r²SCAN molecular dynamics run on initially clean Al(111) with 10.9 O atoms added per nm², recoil ejection of Al from the surface, single MD trajectory, 9.519 eV outward normal recoil of Al (9 Al-Al, 3 Al-O surface bonds, depth 0.68 Å below the top atom), cell area 0.83 nm², 0 K finished: kinetic energy of the Al along the normal (at 6.62 fs) = 8.90 eV, kinetic energy of the Al along the normal (at 13.46 fs) = 8.50 eV, kinetic energy of the Al along the normal (at 19.24 fs) = 8.30 eV, kinetic energy of the Al along the normal (at 26.53 fs) = 6.48 eV, kinetic energy of the Al along the normal (at 33.54 fs) = 4.90 eV, kinetic energy of the Al along the normal (at 43.32 fs) = 3.47 eV